the aqueous cleavage of the Si-O bond of SiF3-OSi(OH)3 (a cluster model of SiO2) by OH⁻, 6 further explicit waters, etchant at 1 mol/L, associative path; PBE0-D3(BJ)/SMD//B3LYP-D4 (remark: this method missed its lab check; no saddle was found, so a constrained structure stands in for it; in ωB97M-V/SMD it lies below a neighboring minimum, so is no barrier from that side); Gibbs energy of the sixth activated complex (Si-O cleavage) minus the summed Gibbs energies of the isolated reactants at 25 °C -40.9 kJ mol⁻¹